Computed values

1. Ti2MoCu in P4/mmm: DFT-r2SCAN volume 15 Å³/atom
2. Mn35Sb2O40 in P-1: r²SCAN+U shear modulus 56 GPa, Young's modulus 147 GPa
3. YZr2VO8 in P2/c: DFT-r2SCAN volume 12 Å³/atom
4. LuFe2P2 in I4/mmm, (116) surface, no spin: DFT-r2SCAN surface energy 1.8 J/m2
5. Hf4B2AsTe in Pmma: DFT-r2SCAN magnetic moment 0.0 μB/atom
6. Hf5Ta3N12 in Pm: DFT-r2SCAN magnetic moment 0.0 μB/atom
7. Zn2Sn2Sb3As in C2: r²SCAN+rVV10 formation energy -0.1 eV/atom
8. Yb3SiO(110) surface in Pnma: r²SCAN+rVV10 surface energy 1.4 J/m2
9. RbGa2Al5O2N6 in Cmc21: r²SCAN+rVV10 formation energy -1.7 eV/atom
10. Zn2BPN4 in I-4: DFT-r2SCAN volume 9 Å³/atom
11. bixbyite dysprosium(III) oxide: DFT (LDA) density 8.69 g/cm³, energy above competing phases -578 meV/atom [lab value: density 8.16 g/cm³]
12. ThP2O7 (thorium diphosphate) in P212121: DFT-r2SCAN volume 17 Å³/atom